Crystal  System  Method  Remark  Energy of the heaped or upright form less the flat-lying form [eV]
1T-HfS₂-monolayer-supported W6 cluster  no reaction with the surface  DFT (PBEsol)  the same calculation in r2SCAN+rVV10 missed its lab check; rests on an intact structure that is metastable against reacting with the surface; the flat form isn't level  -2.93
Ir_2 on α-cristobalite SiO₂(101) with 4.9 F/nm²  no reaction with the surface  HSE06+D3(BJ)//r²SCAN+rVV10  the same calculation in r2SCAN+rVV10 missed its lab check; rests on an intact structure that is metastable against reacting with the surface  0.08
a 2-atom Mo cluster on hydroxylated α-Al2O3(0001), with 15.3 bridging OH per nm²  unreacted with the surface  r²SCAN+rVV10  this method missed its lab check; the flat form isn't level  -0.26
2-atom Cu cluster on bare Si0.5Ge0.5(100), with buckled dimers (p(2×2))  no reaction with the surface  DFT (PBEsol)  the same calculation in r2SCAN+rVV10 missed its lab check; an atom lies within the surface  -0.04
a 6-atom Rh cluster on monolayer h-BN  unreacted with the surface  HSE06+D3(BJ)//r²SCAN+rVV10  the same calculation in r2SCAN+rVV10 missed its lab check; the program warned about an electronic state  -2.34
a 4-atom Pd cluster on bare θ-TaN(0001), ending in Ta  unreacted with the surface  RPBE  the same calculation in r2SCAN+rVV10 missed its lab check; a larger cell may hold a lower, longer shape  2.50
5-atom Ni cluster on the bare MgO(100) surface  no reaction with the surface  DFT (PBEsol)  the same calculation in r2SCAN+rVV10 missed its lab check; the flat form isn't level  -1.53
clean W-terminated WC(0001) surface with an adsorbed Pt_6 cluster  no reaction with the surface  RPBE  the same calculation in r2SCAN+rVV10 missed its lab check; a larger cell may hold a lower, longer shape  1.44
a 4-atom Sn cluster on Cu(100)  unreacted with the surface  r²SCAN+rVV10  this method missed its lab check  1.12
a 5-atom Pt cluster on bare TaC(100)  unreacted with the surface  RPBE  the same calculation in r2SCAN+rVV10 missed its lab check; a larger cell may hold a lower, longer shape  -0.47
5-atom Ta cluster on the Ti(0001) surface  no reaction with the surface  RPBE  the same calculation in r2SCAN+rVV10 missed its lab check; the slab's magnetism may be an artefact  1.25
Cu_5/(2×1)-O/W(110) (θ_O = 0.5 ML, O at 3-fold hollow sites)  no reaction with the surface  DFT (PBEsol)  the same calculation in r2SCAN+rVV10 missed its lab check; a larger cell may hold a lower, longer shape; rests on an intact structure that is metastable against reacting with the surface  0.16
3-atom Ni cluster on the bare TiN(100) surface  no reaction with the surface  RPBE  the same calculation in r2SCAN+rVV10 missed its lab check  -0.02
Cu_6 on tetragonal W₂N (β-Mo₂N type), clean (001) surface  no reaction with the surface  DFT (PBEsol)  the same calculation in r2SCAN+rVV10 missed its lab check; the surface is metastable, as it has a lower form; the flat form isn't level  2.64
Ru_4 on clean monoclinic ZrO₂(-111)  no reaction with the surface  r²SCAN+rVV10  this method missed its lab check  0.13
Ir_3/β-Si₃N₄(10-10) with surface NH₂ and NH densities of 4.5 and 4.5 nm⁻², respectively  no reaction with the surface  DFT (PBEsol)  the same calculation in r2SCAN+rVV10 missed its lab check; may include a change of the surface itself; rests on an intact structure that is metastable against reacting with the surface  0.25
6-atom Cu cluster on the Al(111) surface  no reaction with the surface  r²SCAN+rVV10  this method missed its lab check  0.64
a 3-atom Au cluster on Ag(111)  unreacted with the surface  DFT (PBEsol)  the same calculation in r2SCAN+rVV10 missed its lab check  0.76
2-atom Zn cluster on the Ru(0001) surface  no reaction with the surface  DFT (PBEsol)  the same calculation in r2SCAN+rVV10 missed its lab check  1.36
supported Ir3 cluster on the bare (10-10) facet of ZnO in the wurtzite (B4) structure  no reaction with the surface  r²SCAN+rVV10  this method missed its lab check; a much lower form may have been missed; rests on an intact structure that is metastable against reacting with the surface; the flat form isn't level  0.72
Sn4/H-Si(111), with one H on every top Si atom  no reaction with the surface  DFT (PBEsol)  the same calculation in r2SCAN+rVV10 missed its lab check; rests on an intact structure that is metastable against reacting with the surface; the flat form isn't level  0.15
2-atom Cu cluster on the bare RuAl(110) surface  no reaction with the surface  RPBE  the same calculation in r2SCAN+rVV10 missed its lab check  1.57
1T-SnS₂-monolayer-supported Rh4 cluster  no reaction with the surface  HSE06+D3(BJ)//r²SCAN+rVV10  the same calculation in r2SCAN+rVV10 missed its lab check; rests on an intact structure that is metastable against reacting with the surface; the flat form isn't level  1.32
5-atom Zn cluster on the bare AlN(10-10) surface  no reaction with the surface  rev-vdW-DF2  the same calculation in r2SCAN+rVV10 missed its lab check  0.35
a 4-atom Nb cluster on monolayer MoS2  unreacted with the surface  rev-vdW-DF2  the same calculation in r2SCAN+rVV10 missed its lab check; rests on an intact structure that is metastable against reacting with the surface  -0.92
5-atom Co cluster on bare β-Mo₂N(001)  no reaction with the surface  DFT (PBEsol)  the same calculation in r2SCAN+rVV10 missed its lab check; rests on an intact structure that is metastable against reacting with the surface  0.10
W_4 cluster on monolayer MoSe₂  no reaction with the surface  r²SCAN+rVV10  this method missed its lab check; rests on an intact structure that is metastable against reacting with the surface  -0.99
Fe_3 cluster on monolayer WSe₂  no reaction with the surface  r²SCAN+rVV10  this method missed its lab check; the flat form isn't level  -0.07
6-atom W cluster on the Mo(110) surface  no reaction with the surface  DFT (PBEsol)  the same calculation in r2SCAN+rVV10 missed its lab check  2.04
a 3-atom Rh cluster on graphene  unreacted with the surface  rev-vdW-DF2  the same calculation in r2SCAN+rVV10 missed its lab check  0.25
a 3-atom Mo cluster on monolayer MoTe2  unreacted with the surface  DFT (PBEsol)  the same calculation in r2SCAN+rVV10 missed its lab check; the flat form isn't level  0.27
a 6-atom Co cluster on bare GaN(10-10)  unreacted with the surface  rev-vdW-DF2  the same calculation in r2SCAN+rVV10 missed its lab check; the flat form isn't level  -0.10